Calculated properties

Formula & Space group & Theory & Remark & ΔE_mix vs. Imm2 Pb₃C₂Ge and Imm2 Sn₃C₂Ge [meV atom⁻¹] \\
\hline
triclinic PbSn₅C₄Ge₂ & P1 & rev-vdW-DF2 & doubtful: it includes the strain energy of another functional's geometry & 4.079 \\